First-principles data

- Hf3 O8 Zr1 (I-42m), uniaxial [001] strain of +1%: PET-MAD-S 1.6 (machine-learned potential) E_strained − E_unstrained 1.067 meV atom⁻¹, applied uniaxial stress (σ > 0 for tension) 2.953 GPa